Calculated properties

r2SCAN-D4/SMD//B3LYP-D4 gives Si–Si bond scission by OH⁻ in water for the silicon model cluster SiF3–SiH2SiH3 (3 extra explicit H2O, [etchant] = 1 M, associative pathway) (remark: this method missed its lab check) a ΔG(separated reactants → reactant complex) at 25 °C of 33.4 kJ/mol, a relative Gibbs energy of intermediate 1 (adduct, 25 °C, separated reactants = 0) of 5.1 kJ/mol, a relative Gibbs energy of the adduct INT2 (25 °C, separated reactants as zero) of -69.9 kJ/mol, a ΔG_rel(TS3) vs. separated reactants, Si-Si dissociation, 25 °C of -10.5 kJ/mol, a Gibbs free energy change ΔG from the free reactants to the 3rd intermediate (bond broken, central atom bearing a new group) at 25 °C of -30.0 kJ/mol and a free energy of TS4 (2 hydrogen transfers) relative to the isolated reactants at 25 °C of -29.1 kJ/mol. DFT (r2SCAN) predicts that O-vacancy defect near the interface of an amorphous ZrO2 film on amorphous Al2O3 (0.1 Å deep in a-Al2O3 from interface 1, bonded to 2 Al and 1 Zr, for EF at the valence band edge of a-ZrO2 and O2 molecules as the reservoir) (remark: one site in one model; includes a wider rearrangement of the stack; not converged with the cell's size; a lower structure may be missing; not checked against measurements) has a formation energy, charge state +2 of 0.06 eV. r2SCAN on HSE06 geometries predicts that a fluorine–fluorine defect pair (FO–FO) in sinoite (disilicon dinitride oxide) (q = -1, S = 1/2, approximate Cs symmetry) (remark: this charge is never the stable one) has a net spin magnetization summed over all F sites of 0.18 electrons, a net spin magnetization summed over all N sites of 0.20 electrons, a net spin magnetization summed over all O sites of 0.01 electrons and a net spin magnetization summed over all Si sites of 0.61 electrons. harmonic transition-state theory on rev-vdW-DF2 gives SiH4* → SiH3* + H* on Ni-precovered, Si-terminated NiSi2(111) (13.0 Ni/nm²) (surface cell area 1.15 nm²) (remark: this method missed its lab check on clean surfaces' barriers) a log10 k_fwd (s⁻¹) at 200 °C of 12.2, a log10 k_fwd (s⁻¹) at 300 °C of 12.4, a log10 k_fwd (s⁻¹) at 400 °C of 12.5, a 300 °C reverse rate constant per site at unit coverages, log10(k/s⁻¹) of 8.9 and a log10 of the probability of reaction per surface impingement from the gas at 300 °C of 0.0. r2SCAN+rVV10//rev-vdW-DF2 gives HCOOH(ads) → CHOH(ads) + O(ads) on acetylacetonate-covered Ir(111) (1.9 ligands/nm²) (1.61 nm² cell, acac: acetylacetonate) (remark: the same calculation in rev-vdW-DF2 missed its lab check on clean surfaces' barriers; the clean surface's cell may differ in width) a coverage-induced shift of the transition-state energy from its clean-surface value, both relative to the gas phase of 0.03 eV. HSE06 on r2SCAN geometries predicts that an O atom (bonded to 1 Ga and 2 Zn; 3.18 Å from the defect) at an O vacancy with one H 2.1 Å away (charge +1; as H on metal; the missing O was bonded to 3 Ga; the metals nearest to the vacant site are Ga at 1.9 Å, Ga at 2.2 Å, Ga at 2.4 Å, Zn at 2.6 Å and Zn at 2.7 Å) in amorphous Ga-Zn oxide (Ga:Zn = 1:2) (remark: such values missed their lab check; a learned potential made the glass) has a ¹⁷O C_Q of 4.82 MHz. DD-r2SCAN predicts that Pd on C's site in C (Fd-3m) (in its lowest form at each charge) has an elastic dipole P at charge -1, Fermi level at the valence band maximum, with Pij = P δij (positive for expansion of the host) of 39.6 eV. DFT (r2SCAN) predicts that F-doped MgZnO2 (Pmc2₁), 6.25% F_O, 2.6×10²¹ cm⁻³ (ordered alloy, periodic array of neutral dopants, site beside 2 Mg and 2 Zn, at the undoped r2SCAN lattice, site symmetry m, no spin-orbit coupling) (remark: not checked against measurements; another form is close in energy, and other methods may prefer it) has a Fermi level position above the CBM of 1.530 eV.